Computed values

crystal; space group; system; method; remark; result
BiSbS3; P21/m; sheet, 2 layers; PBE+D3(BJ); doubtful; mh* (harmonic average over directions) 1.486 m0
HfZrGe2O8; I-4; neutral O vacancy (site 2 of 2), 24-atom cell, from the pure elements; GGA-PBE; doubtful: it includes the strain energy of another functional's geometry; defect formation energy 3.5 eV
La3Sc2InN6; P3m1; neutral N vacancy (site 6 of 6), 36-atom cell; GGA-PBE; -; "average outward breathing displacement of the defect's nearest neighbours 0.246 Å; largest displacement of a host atom 0.262 Å"
Ga₄AlAs₅; R3m; Si replacing Ga (Si(Ga)) (site 3 of 4), 1 out of 12; GGA-PBEsol; -; "lattice parameter along the a axis 4.036 Å; c-axis lattice parameter 49.00 Å; ⟨dNN⟩ (dopant site, 4-fold coordination) 2.401 Å; ΔV/V (per-atom volumes) 0.070 %"
Mg₃ZnO₄; Pm; neutral Zn on the Mg site (Zn(Mg)) (site 2 of 3), cell size N_atoms = 32; WC; -; "theoretical max. energy gap near EF 2.309 eV; theoretical gap between the highest occupied and lowest unoccupied levels 2.309 eV"
Sn4Se5S3; Cm; sheet, 1 layer; PBE+D3(BJ); -; E_form -0.3 eV/atom
CoNi₃Si₂; Pmc2₁; As replacing Si (As(Si)) (next to 4 Co and 6 Ni), 1 out of 8; LDA; -; electronic density of states near the Fermi level (within about 0.4 eV) 0.479 states/eV per atom
Y3Au3Sb4; I-43d; neutral Au-on-Sb antisite, 40-atom cell; r²SCAN; -; "average outward breathing displacement of the defect's nearest neighbours 0.056 Å; largest displacement of a host atom 0.102 Å"
WMoO6; -; Nb substituting for W in a sheet, 1 in 4; GGA-PBEsol; doubtful; "net spin magnetic moment per cell 0.334 μ_B; largest atomic spin magnetic moment 0.023 μ_B"
YNaOS; P3m1; -; SevenNet-0+D3(BJ) (machine-learned potential); -; E_form -2.0 eV/atom
CdHgAsI(11-20) surface; R3m; 4.4 Å slab; LDA; -; EA 3.5 eV
SnBiSbTe₄; R3m; nanosheet, 1 ML; rev-vdW-DF2; -; "average distance from each atom to its closest neighbor 3.092 Å; separation of the outermost nuclei along the surface normal 11.24 Å; lattice parameter along the a axis 4.376 Å"
Sc₂GaN₃(001) surface; I4/mmm; 13.2 Å slab; GGA-PBEsol; -; EA 3.3 eV
Sc₂Ge₂S₅; P-3m1; -; LDA; -; E_form -1.3 eV/atom
InGaS2; R3m; Pb substituting for In, 1 in 7; LDA; -; "theoretical max. energy gap near EF 0.333 eV; theoretical gap between the highest occupied and lowest unoccupied levels 0.000 eV"
Ge₅Si₃; R3m; Mn replacing Si (Mn(Si)) (site 1 of 3), 1 out of 12; GGA-PBEsol; doubtful: the moment doesn't fit the electron count, so bands are partly filled on this k-mesh; "net spin magnetic moment per cell 3.168 μ_B; largest atomic spin magnetic moment 3.077 μ_B"